{"formula": "layered hexagonal (held flat) AlN with Zr on 12.5% of the cation sites and compensating vacancies on 4.17% of the cation sites", "case": "stress-free, one quasi-random Al40Zr6N48 cell", "xc": "HSE06 on r²SCAN+rVV10 geometries", "remark": "not checked against measurements", "total energy difference with respect to the wurtzite phase [meV per formula unit]": 142.4}
{"formula": "antimony-doped zinc blende AlN, 25 at.% on the cation sublattice", "case": "σ = 0, single SQS configuration, Al₃₆Sb₁₂N₄₈", "xc": "r²SCAN+rVV10", "remark": "not checked against measurements", "total energy difference with respect to the wurtzite phase [meV per formula unit]": 40.2}
{"formula": "Lu-doped rocksalt GaN with 25% of the cation sites substituted", "case": "σ = 0, single SQS configuration, Ga₃₆Lu₁₂N₄₈", "xc": "GGA-PBEsol", "remark": "the same calculation in r2SCAN+rVV10 missed its lab check", "total energy difference with respect to the wurtzite phase [meV per formula unit]": 493.1}
{"formula": "zinc-blende-type AlN alloyed with Ca and V at cation fractions of 16.7% and 8.33%, respectively", "case": "σ = 0, single SQS configuration, Al₃₆Ca₈V₄N₄₈", "xc": "GGA-PBEsol", "remark": "not checked against measurements; a structure has almost no gap, so the k-mesh may be too coarse", "total energy difference with respect to the wurtzite phase [meV per formula unit]": 103.4}
{"formula": "layered hexagonal phase of GaN containing zinc at 8.33% and silicon at 8.33% of the cation sites, constrained to stay flat", "case": "σ = 0, single SQS configuration, Ga₄₀Zn₄Si₄N₄₈", "xc": "GGA-PBEsol", "remark": "not checked against measurements", "total energy difference with respect to the wurtzite phase [meV per formula unit]": 433.3}
{"formula": "Lu-doped rocksalt GaN with 8.33% of the cation sites substituted", "case": "σ = 0, single SQS configuration, Ga₄₄Lu₄N₄₈", "xc": "HSE06 on r²SCAN+rVV10 geometries", "remark": "the same calculation in r2SCAN+rVV10 missed its lab check", "total energy difference with respect to the wurtzite phase [meV per formula unit]": 813.2}
{"formula": "layered hexagonal (held flat) GaN with Sc on 41.7% of the cation sites, with the dopants filling adjacent basal planes in turn", "case": "stress-free, Ga28Sc20N48 cell", "xc": "LDA", "remark": "not checked against measurements", "total energy difference with respect to the wurtzite phase [meV per formula unit]": 128.4}
{"formula": "layered hexagonal AlN doped with 33.3 cat% Nd, held flat", "case": "σ = 0, single SQS configuration, Al₃₂Nd₁₆N₄₈", "xc": "r²SCAN+rVV10", "remark": "not checked against measurements", "total energy difference with respect to the wurtzite phase [meV per formula unit]": 290.0}
{"formula": "rock salt Al0.75Sc0.25N with Y on 2.08% of the cation sites", "case": "stress-free, one quasi-random Al35Sc12YN48 cell", "xc": "r²SCAN+rVV10", "remark": "this method missed its lab check", "total energy difference with respect to the wurtzite phase [meV per formula unit]": 170.2}
{"formula": "B1-phase GaN with Zn occupying 16.7% and Ti occupying 16.7% of cation sites", "case": "σ = 0, single SQS configuration, Ga₃₂Zn₈Ti₈N₄₈", "xc": "r²SCAN+rVV10", "remark": "this method missed its lab check", "total energy difference with respect to the wurtzite phase [meV per formula unit]": 574.1}
{"formula": "layered hexagonal AlN doped with 16.7 cat% B, held flat", "case": "σ = 0, single SQS configuration, Al₄₀B₈N₄₈", "xc": "r²SCAN", "remark": "not checked against measurements", "total energy difference with respect to the wurtzite phase [meV per formula unit]": 298.4}
{"formula": "zinc blende ZnO with In on 4.17% of the cation sites and compensating vacancies on 2.08% of the cation sites", "case": "stress-free, one quasi-random Zn45In2O48 cell", "xc": "GGA-PBEsol", "remark": "not checked against measurements", "total energy difference with respect to the wurtzite phase [meV per formula unit]": 15.3}
{"formula": "magnesium-doped zinc blende ZnO, 25 at.% on the cation sublattice", "case": "σ = 0, single SQS configuration, Zn₃₆Mg₁₂O₄₈", "xc": "LDA", "remark": "not checked against measurements", "total energy difference with respect to the wurtzite phase [meV per formula unit]": 15.1}
{"formula": "zinc blende AlN with Ga on 8.33% of the cation sites", "case": "stress-free, one quasi-random Al44Ga4N48 cell", "xc": "LDA", "remark": "not checked against measurements", "total energy difference with respect to the wurtzite phase [meV per formula unit]": 39.9}
{"formula": "Y-doped rocksalt Ga₀.₇₅Sc₀.₂₅N with 12.5% of the cation sites substituted", "case": "σ = 0, single SQS configuration, Ga₃₀Sc₁₂Y₆N₄₈", "xc": "GGA-PBEsol", "remark": "the same calculation in r2SCAN+rVV10 missed its lab check", "total energy difference with respect to the wurtzite phase [meV per formula unit]": 321.6}
{"formula": "zinc blende AlN doped with Zr on 18.8% of cation sites, charge-compensated by cation vacancies on 6.25% of cation sites", "case": "σ = 0, single SQS configuration, Al₃₆Zr₉N₄₈", "xc": "r²SCAN", "remark": "not checked against measurements", "total energy difference with respect to the wurtzite phase [meV per formula unit]": 108.2}
{"formula": "h-GaN (layers fixed flat) with 25% Sc on the cation sublattice in fully substituted c-axis columns", "case": "unstrained Ga₃₆Sc₁₂N₄₈ supercell", "xc": "HSE06 on r²SCAN+rVV10 geometries", "remark": "not checked against measurements", "total energy difference with respect to the wurtzite phase [meV per formula unit]": 285.9}
{"formula": "O-doped layered hexagonal AlN, held flat, with O on 6.25% of anion sites and 2.08% of cation sites vacant for compensation", "case": "unstrained Al₄₇N₄₅O₃ supercell", "xc": "r²SCAN+rVV10", "remark": "not checked against measurements", "total energy difference with respect to the wurtzite phase [meV per formula unit]": 198.4}
{"formula": "In-doped rocksalt Ga₀.₇₅Sc₀.₂₅N with 4.17% of the cation sites substituted", "case": "σ = 0, single SQS configuration, Ga₃₄Sc₁₂In₂N₄₈", "xc": "r²SCAN", "remark": "the same calculation in r2SCAN+rVV10 missed its lab check", "total energy difference with respect to the wurtzite phase [meV per formula unit]": 523.6}
{"formula": "zinc blende AlN doped with Hf on 18.8% of cation sites, charge-compensated by cation vacancies on 6.25% of cation sites", "case": "σ = 0, single SQS configuration, Al₃₆Hf₉N₄₈", "xc": "HSE06 on r²SCAN+rVV10 geometries", "remark": "not checked against measurements", "total energy difference with respect to the wurtzite phase [meV per formula unit]": 98.9}
{"formula": "zinc blende Al0.67Sc0.33N with La on 16.7% of the cation sites", "case": "stress-free, one quasi-random Al24Sc16La8N48 cell", "xc": "r²SCAN+rVV10", "remark": "not checked against measurements", "total energy difference with respect to the wurtzite phase [meV per formula unit]": 121.3}
{"formula": "zinc-blende-type GaN alloyed with Mg and Nb at cation fractions of 16.7% and 8.33%, respectively", "case": "σ = 0, single SQS configuration, Ga₃₆Mg₈Nb₄N₄₈", "xc": "HSE06 on r²SCAN+rVV10 geometries", "remark": "not checked against measurements", "total energy difference with respect to the wurtzite phase [meV per formula unit]": 86.0}
{"formula": "layered hexagonal (held flat) GaN with Lu on 50% of the cation sites", "case": "stress-free, one quasi-random Ga24Lu24N48 cell", "xc": "LDA", "remark": "not checked against measurements", "total energy difference with respect to the wurtzite phase [meV per formula unit]": 115.1}
{"formula": "layered hexagonal AlN doped with 25 cat% Lu, held flat", "case": "σ = 0, single SQS configuration, Al₃₆Lu₁₂N₄₈", "xc": "LDA", "remark": "not checked against measurements", "total energy difference with respect to the wurtzite phase [meV per formula unit]": 149.2}